## Mg2PtCd (Fm-3m)
r2SCAN results
density: 8.46 g/cm³
energy above competing phases: 33 meV/atom
cohesive energy: 3.07 eV/atom
states at Fermi level: 0.28 per eV per atom

## rubidium fluoride (RbF3) (Pnnm)
r2SCAN+rVV10 results
density: 3.19 g/cm³
cohesive energy: 2.46 eV/atom

## Y2CS (R-3m)
r2SCAN results
density: 4.83 g/cm³
energy above competing phases: -44 meV/atom
cohesive energy: 6.24 eV/atom

## Rb4Ba5W7O28 (P-4)
r2SCAN results
density: 5.70 g/cm³
energy above competing phases: 41 meV/atom
cohesive energy: 6.05 eV/atom

## sodium vanadium tungsten oxide (NaVWO6) (R3)
r2SCAN results
density: 5.46 g/cm³
energy above competing phases: 62 meV/atom
cohesive energy: 5.77 eV/atom

## Nb-Pt-Sn compound NbPt2Sn2 (P3m1)
r2SCAN results
density: 11.58 g/cm³
cohesive energy: 5.27 eV/atom
states at Fermi level: 0.48 per eV per atom

## HgSb2S4 (C2/m)
r2SCAN+rVV10 results
density: 5.03 g/cm³
cohesive energy: 2.84 eV/atom

## YPt5P (P4/mmm)
PBEsol results
density: 16.21 g/cm³
states at Fermi level: 0.21 per eV per atom